bare WC(0001), ending in W, reaction Ru(EtCp)2 → C14H17Ru* + H* (by C-H scission; Ru(EtCp)2 = bis(ethylcyclopentadienyl)ruthenium) at a full inhibitor layer of aniline (bound by aniline → C6H6N* + ½ H2; 3.4 per nm²), less one molecule per cell,, 0.88 nm² cell by r²SCAN+rVV10 (remark: not checked against measurements) => transition-state energy (relative to the separated reactants) -0.61 eV, shift of the transition-state energy by the inhibitor (inhibited less uninhibited surface, each at its best site) 2.04 eV, reaction energy (from the separated reactants to the adsorbed products) -1.62 eV
(101) face of alpha-cristobalite SiO2 carrying 4.9 hydroxyls per square nanometre as single silanols, O atom (in CHCl2HfO2; bonded to C and Hf; one of 2 alike) of the adsorbed product of the step O-HfCl3* + HCOOH → O-HfCl2(O2CH)* + HCl (earlier: HfCl4 binds at O-H and loses Cl as HCl), coverage 0.61 per nm² by r²SCAN+rVV10 (remark: the product may have lower forms) => bond length O-C 1.25 Å, bond length O-Hf 2.27 Å, height above the adsorbate-free surface's top heavy atom 2.6 Å
reaction Ru(PhEt)(chd)* → Ru(cyclo[CH2CHCHCHCHCH])(PhEt)* + H* on Ru(0001) precovered with 1.3 PhEt per nm², 1.59 nm² cell, PhEt: ethylbenzene, chd: 1,3-cyclohexadiene by harmonic transition-state theory on optB88-vdW//rev-vdW-DF2 (remark: the same calculation in rev-vdW-DF2 missed its lab check on clean surfaces' barriers; may be too fast, as any rise to the separated fragments isn't counted) => log10 of the forward rate constant in s⁻¹ (200 °C) 6.9, log10 of the forward rate constant in s⁻¹ (300 °C) 7.9, log10 of the forward rate constant in s⁻¹ (400 °C) 8.7
F at an interstitial site in a-Ga2O3, at a site where it rests at charge -1 as a fluoride ion, with F bonded to Ga at 2.01 Å, Ga at 2.02 Å, Fermi level at the conduction band minimum, against ½F2 by HSE06 (remark: a learned potential made the glass; not checked against measurements; one site in one model) => formation energy (charge -1) -3.91 eV